When CePtPO (#129) is calculated with SCAN+rVV10, the near-Fermi-level density of states (DOS, window half-width ≈ 0.2 eV) is 1.114 states/eV per atom.
When Ga2In2As3Sb (P3m1) is calculated with DFT (PBEsol), the near-Fermi-level density of states (DOS, window half-width ≈ 0.2 eV) is 0.033 states/eV per atom, the modulus of rigidity (Hill average) is 29.28 GPa, the modulus of elasticity (Hill average) is 74.92 GPa, the C$_{11}$ is 97.60 GPa, the C$_{12}$ is 40.50 GPa and the C$_{13}$ is 28.55 GPa.
We ran r2SCANh on C4H5BrN2O (P-1) (-3% biaxial strain in the (001) plane, other dimensions held) and found that its calculated E$_g$ (direct) is 4.926 eV.
We ran r2SCAN+SOC on SrPdCuAsSb (#129) (remark: doubtful) and found that its near-Fermi-level density of states (DOS, window half-width ≈ 0.2 eV) is 0.386 states/eV per atom.
When Fe2Pd2Ni3 (C2/m) is calculated with PET-OMat-S (machine-learned potential), the volume is 12.0 Å³ per atom.
We ran HSE06 hybrid DFT on K$_2$Ti$_4$O$_9$ (#12) and found that its volume is 13.4 Å³ per atom.
We ran DFT (PBEsol) on In$_2$Al$_5$As$_4$P$_3$ (#160) and found that its calculated bandgap is 0.70 eV.
When stannite-type Cu$_2$CdSiTe$_4$ is calculated with r2SCAN meta-GGA (remark: doubtful), the electron effective mass is 0.09 m_0.
We ran SevenNet-l3i5 (machine-learned potential) on Li$_2$SrCrO$_4$ (#121) (remark: without LO-TO splitting) and found that its maximum zone-center phonon frequency (no LO-TO splitting) is 689 cm-1.
When SrLaPt$_2$P$_2$ (#164) (-1% equibiaxial strain in (0001)) is calculated with rev-vdW-DF2, the calculated bandgap is 0.00 eV.
We ran r2SCAN meta-GGA on HfSnO$_4$ (#129) and found that its calculated bandgap is 1.83 eV.
We ran vdW-DF-C09 on PdSn4 (Ccce) (+1% uniaxial strain along [100]) (remark: doubtful) and found that its near-Fermi-level density of states (DOS, window half-width ≈ 0.2 eV) is 0.419 states/eV per atom.